Simulation summary

With r²SCAN+rVV10, we obtain for the etch step (*Ge)2(*GeH)SiH + F2(g) → (*Ge)(*GeH)SiHF + *GeF (F2 breaking the Si-Ge back bond; Ge in place of three of the site's Si neighbours) on Si(100)-(2×1) surface with every surface dimer terminated by one H per atom (1.18 nm^2 surface supercell) a ZPE correction to the reaction energy (separated reactants → product) of 0.06 eV.